We ran rVV10 on a two-dimensional (2D) nanosheet of trigonal SnHf2S6 [P-31m] (N = 3 layers) and found that its mean electron effective mass is 0.39 electron masses.